Computed values

Compound  Symmetry  System  Method  Remark  Substitutional energy [eV]
BiSb5Te9  P3m1  Sn_Bi, 1 in 4  PET-OMAD-S+D3(BJ) (machine-learned potential)  -  -0.11
In5Al3N8  Pm  C substituting for N (site 1 of 6), 1 in 16  GGA-PBEsol  -  3.53
Ca3Ge4Ru4  I-43m  Ga_Ge, 1 in 12  GGA-PBEsol  -  0.59
CdNa2S4Sn  I-4  Ca_Na (site 2 of 2), 1 in 8  SevenNet-0 (machine-learned potential)  -  -1.81
Ni2SiO4 (dinickel orthosilicate)  Fd-3m  Te_Ni, 1 in 8  GGA-PBEsol  -  2.99
G-phase Al16Ni7Ti6  -  Zn_Al (12-fold site), 1 in 16  BEEF-vdW  -  0.61
MgCN2 (magnesium carbodiimide)  R-3m  Te_Mg, 1 in 8  r²SCAN+SOC  doubtful: it includes the strain energy of another functional's geometry  7.55
GaPtRh2Sc4  R-3m  Zn_Ga, 1 in 4  GGA-PBEsol  -  0.42
Ge2HfRh3  P63/mmc  Nb_Hf, 1 in 6  r²SCAN+SOC  -  1.47
IrTaZn2  F-43m  Al_Zn (next to 4 Ir and 4 Zn), 1 in 16  LDA  doubtful: it includes the strain energy of another functional's geometry  -0.59
Cd3Hg3S2Te4  Pm  P_Te (site 3 of 4), 1 in 8  LDA  doubtful: it includes the strain energy of another functional's geometry  1.03
RhAs3 (rhodium triarsenide)  Im-3  Co_Rh, 1 in 8  GGA-PBEsol  -  0.54
Cu2O4SnZn  Pmm2  In_Cu (site 1 of 2), 1 in 8  rVV10  doubtful  -1.26
YNi4Zn8  C2/m  Pt substituting for Ni, 1 in 8  r²SCAN  -  -0.91
C2SSiTi4  P-6m2  P_C, 1 in 8  HSE  -  1.19
Ga3AlN4  R3m  C substituting for N (site 4 of 4), 1 in 16  r²SCAN+D3(BJ)  -  4.64